Simulation summary

Formula; Space group; Case; Functional; Density of states within about 0.4 eV of the Fermi level [states/eV per atom]
W2MoN3; P-6m2; neutral N interstitial, periodic cell with 24 atoms; PBEsol; 0.401